First-principles data

compound  symmetry  functional  result
Fe$_3$GeZr$_2$  No. 194  r2SCAN  electrons per atom (filled shells, Zr 4d) 3.2; band centre from the Fermi level (filled shells, Zr 4d) -2.26 eV; electrons per atom (filled shells, Fe 3d) 6.8; band centre from the Fermi level (filled shells, Fe 3d) -2.40 eV; electrons per atom (filled shells, Ge 4s) 1.4; band centre from the Fermi level (filled shells, Ge 4s) -9.59 eV
F$_2$GdS$_2$Y  No. 99  r2SCAN  electrons per atom (filled shells, Gd 5d) 1.5; band centre from the valence band top (filled shells, Gd 5d) -3.90 eV; electrons per atom (filled shells, Gd 4f) 7.1; band centre from the valence band top (filled shells, Gd 4f) -4.22 eV; electrons per atom (filled shells, Y 4d) 1.5; band centre from the valence band top (filled shells, Y 4d) -3.81 eV
AgCa$_2$F$_6$  No. 136  r2SCAN  electrons per atom (filled shells, Ag 4d) 9.3; band centre from the valence band top (filled shells, Ag 4d) -2.39 eV; electrons per atom (filled shells, F 2p) 5.8; band centre from the valence band top (filled shells, F 2p) -2.78 eV
YMg2Cu9  P63/mmc  r2SCAN  electrons per atom (filled shells, Y 4d) 2.4; band centre from the Fermi level (filled shells, Y 4d) -2.80 eV; electrons per atom (filled shells, Cu 3d) 9.8; band centre from the Fermi level (filled shells, Cu 3d) -3.20 eV
Cu$_2$Li$_2$O$_6$Te  No. 12  r2SCAN+U  electrons per atom (filled shells, O 2p) 5.1; band centre from the valence band top (filled shells, O 2p) -2.89 eV
LiGaI4  P21/c  r2SCAN+rVV10  electrons per atom (filled shells, Ga 4s) 1.1; band centre from the valence band top (filled shells, Ga 4s) -6.76 eV; electrons per atom (filled shells, Ga 4p) 1.8; electrons per atom (filled shells, I 5p) 5.3; band centre from the valence band top (filled shells, I 5p) -1.44 eV
BMn$_4$Y  No. 191  r2SCAN  electrons per atom (filled shells, Y 4d) 2.2; band centre from the Fermi level (filled shells, Y 4d) -2.19 eV; electrons per atom (filled shells, Mn 3d) 5.7; band centre from the Fermi level (filled shells, Mn 3d) -2.72 eV; electrons per atom (filled shells, B 2p) 2.8; band centre from the Fermi level (filled shells, B 2p) -3.47 eV
ScCoAl2  Cmcm  r2SCAN  electrons per atom (filled shells, Sc 3d) 1.8; band centre from the Fermi level (filled shells, Sc 3d) -1.90 eV; electrons per atom (filled shells, Co 3d) 8.1; band centre from the Fermi level (filled shells, Co 3d) -1.49 eV; electrons per atom (filled shells, Al 3p) 2.4; band centre from the Fermi level (filled shells, Al 3p) -3.03 eV
Ge$_7$La$_3$Rh$_2$  No. 65  r2SCAN  electrons per atom (filled shells, Ge 4s) 1.4; band centre from the Fermi level (filled shells, Ge 4s) -8.43 eV; electrons per atom (filled shells, Ge 4p) 2.6; band centre from the Fermi level (filled shells, Ge 4p) -2.84 eV
Mo3Zn3C  Fd-3m  r2SCAN  electrons per atom (filled shells, Mo 4d) 5.4; band centre from the Fermi level (filled shells, Mo 4d) -2.82 eV; electrons per atom (filled shells, Zn 3d) 9.9; band centre from the Fermi level (filled shells, Zn 3d) -7.74 eV; electrons per atom (filled shells, C 2p) 3.2; band centre from the Fermi level (filled shells, C 2p) -4.94 eV
Co$_2$Ni$_4$Zn  No. 12  r2SCAN  electrons per atom (filled shells, Co 3d) 7.8; band centre from the Fermi level (filled shells, Co 3d) -2.85 eV; electrons per atom (filled shells, Ni 3d) 8.9; band centre from the Fermi level (filled shells, Ni 3d) -2.15 eV; electrons per atom (filled shells, Zn 3d) 10; band centre from the Fermi level (filled shells, Zn 3d) -7.46 eV
La6Zn2In  Immm  r2SCAN  electrons per atom (filled shells, In 5s) 1.2; band centre from the Fermi level (filled shells, In 5s) -5.34 eV; electrons per atom (filled shells, In 5p) 2.2; band centre from the Fermi level (filled shells, In 5p) -1.33 eV
Au$_4$BiGa$_3$Sr$_2$  No. 115  r2SCAN  electrons per atom (filled shells, Bi 6s) 1.8; band centre from the Fermi level (filled shells, Bi 6s) -11.10 eV; electrons per atom (filled shells, Bi 6p) 3.5; band centre from the Fermi level (filled shells, Bi 6p) -3.31 eV
CF$_2$NO$_2$P  No. 82  r2SCAN+rVV10  electrons per atom (filled shells, C 2p) 1.7; band centre from the valence band top (filled shells, C 2p) -4.78 eV; electrons per atom (filled shells, P 3p) 1.2; band centre from the valence band top (filled shells, P 3p) -5.89 eV; electrons per atom (filled shells, O 2p) 4.7; band centre from the valence band top (filled shells, O 2p) -2.53 eV
As$_4$Ba$_3$O  No. 14  r2SCAN+rVV10  electrons per atom (filled shells, Ba 5p) 5.9; band centre from the valence band top (filled shells, Ba 5p) -12.88 eV; electrons per atom (filled shells, As 4s) 1.7; band centre from the valence band top (filled shells, As 4s) -10.36 eV; electrons per atom (filled shells, As 4p) 3.8; band centre from the valence band top (filled shells, As 4p) -2.35 eV
Ce$_2$Fe$_{17}$H$_3$  No. 166  r2SCAN  electrons per atom (filled shells, Ce 5d) 2.8; band centre from the Fermi level (filled shells, Ce 5d) -2.53 eV; electrons per atom (filled shells, Ce 4f) 1.1; band centre from the Fermi level (filled shells, Ce 4f) -0.56 eV; electrons per atom (filled shells, Fe 3d) 6.7; band centre from the Fermi level (filled shells, Fe 3d) -2.44 eV
AgLaSSe$_2$Sr  No. 63  r2SCAN+rVV10  electrons per atom (filled shells, Ag 4d) 9.8; band centre from the valence band top (filled shells, Ag 4d) -3.81 eV; electrons per atom (filled shells, La 5d) 1.9; electrons per atom (filled shells, La 4f) 0.2; band centre from the valence band top (filled shells, La 4f) -1.21 eV; electrons per atom (filled shells, Se 4p) 4.9
HfNb$_{14}$Zr  No. 65  r2SCAN  electrons per atom (filled shells, Hf 5d) 2.9; band centre from the Fermi level (filled shells, Hf 5d) -1.55 eV; electrons per atom (filled shells, Zr 4d) 3.1; band centre from the Fermi level (filled shells, Zr 4d) -1.53 eV; electrons per atom (filled shells, Nb 4d) 4.2; band centre from the Fermi level (filled shells, Nb 4d) -1.62 eV
Ba$_3$InPt$_3$  No. 12  r2SCAN  electrons per atom (filled shells, Ba 5p) 6.0; band centre from the Fermi level (filled shells, Ba 5p) -13.86 eV; electrons per atom (filled shells, Pt 5d) 9.4; band centre from the Fermi level (filled shells, Pt 5d) -2.78 eV; electrons per atom (filled shells, In 5s) 1.5; band centre from the Fermi level (filled shells, In 5s) -5.51 eV
Hf2ZnSb  P21/m  r2SCAN  electrons per atom (filled shells, Hf 5d) 3.4; band centre from the Fermi level (filled shells, Hf 5d) -2.08 eV; electrons per atom (filled shells, Zn 3d) 9.9; band centre from the Fermi level (filled shells, Zn 3d) -7.72 eV; electrons per atom (filled shells, Sb 5s) 1.5; band centre from the Fermi level (filled shells, Sb 5s) -10.78 eV
C14H4Cl2N2O6  P21/c  r2SCAN+rVV10  electrons per atom (filled shells, N 2p) 1.9; band centre from the valence band top (filled shells, N 2p) -7.74 eV; electrons per atom (filled shells, Cl 3p) 5.0; band centre from the valence band top (filled shells, Cl 3p) -2.55 eV
BaIn$_4$Pt$_4$  No. 137  r2SCAN  electrons per atom (filled shells, In 5p) 2.0; band centre from the Fermi level (filled shells, In 5p) -3.48 eV
Ca$_2$MnP$_3$Pt$_7$  No. 119  r2SCAN  electrons per atom (filled shells, Mn 3d) 5.4; band centre from the Fermi level (filled shells, Mn 3d) -3.08 eV; electrons per atom (filled shells, Pt 5d) 9.0; band centre from the Fermi level (filled shells, Pt 5d) -3.81 eV; electrons per atom (filled shells, P 3p) 3.8; band centre from the Fermi level (filled shells, P 3p) -4.99 eV
B$_2$Ni$_7$Tm$_3$  No. 194  r2SCAN  electrons per atom (filled shells, Tm 5d) 2.3; band centre from the Fermi level (filled shells, Tm 5d) -2.87 eV; electrons per atom (filled shells, Ni 3d) 8.8; band centre from the Fermi level (filled shells, Ni 3d) -2.45 eV; electrons per atom (filled shells, B 2p) 2.7; band centre from the Fermi level (filled shells, B 2p) -4.53 eV